DFT results

Compound & Symmetry & Case & Method & Remark & Result \\
\hline
AlN (aluminum nitride) & P6₃mc & N-site P at an IDB* on the (101̄0) plane, charge 0 & r²SCAN & not checked against measurements & ΔE_seg (site adjacent to the fault plane, nearest position, negative = segregation favored) 0.109 eV; ΔE_seg (most favorable site near the fault, negative = segregation favored) -0.030 eV \\
gas-phase reaction BCl2(OtBu) → BCl2(OH) + Me2C=CH2 & - & - & ωB97M(2)//PBE0-D3(BJ) & not checked against measurements & reaction enthalpy ΔHr at T = 298 K 63.2 kJ mol⁻¹ \\
reduced-density amorphous InGaZnO₄ (ρ = 5.24 g cm⁻³) & - & Zn atom (bonded to 4 O; to 5 O without the defect; 3.73 Å from the defect) at an O vacancy holding two H (charge +2; as one H on metal and a hydroxyl; the missing O was bonded to 2 In and 1 Ga; nearest metals Ga at 1.8 Å, In at 2.3 Å, In at 2.4 Å, Ga at 3.2 Å and In at 3.4 Å) & r²SCAN & such values missed their lab check; a learned potential made the glass & C_Q(⁶⁷Zn) 16.6 MHz; asymmetry parameter η of the electric field gradient tensor 0.66 \\
amorphous SiO₂ surface bearing 4.1 OH groups per nm² & - & reaction O-H* + acetone → O-(acetone·H)*, 1.45 nm² cell, gas at 10 Pa & transition-state theory on r²SCAN+rVV10 & this method missed its lab check on sticking probabilities; one patch of a glass that a learned potential made; the product can fall back, so it assumes a further step that takes 1 s; the slab has a lower form & log10 of the site-normalized net reaction rate in s⁻¹ at 150 °C, with competing channels neglected -8.6; log10 of the site-normalized net reaction rate in s⁻¹ at 250 °C, with competing channels neglected -9.7; log10 of the site-normalized net reaction rate in s⁻¹ at 350 °C, with competing channels neglected -10.5; log10 of the site-normalized net reaction rate in s⁻¹ at 450 °C, with competing channels neglected -11.0 \\